Computed values

tetragonal La₂AlCd (P4/mmm, no. 123) by LDA → DOS within ~0.2 eV of EF 0.826 states/eV per atom, average band velocity magnitude at EF 3.302 10⁵ m/s
tetragonal CoRh₃Si₈ (P422, no. 89) by MS2 → DOS within ~0.4 eV of EF 0.306 states/eV per atom
tetragonal La₂InSi (P4/mmm, no. 123), same cell size and shape as La₂InGa by r2SCAN → mean nearest-neighbour (NN) spacing 3.268 Å, mean bond length between the Si site and its 8 nearest neighbours 3.180 Å
trigonal HfNb₂C₂N (P3m1, no. 156) by TPSS → DOS within ~0.2 eV of EF 0.313 states/eV per atom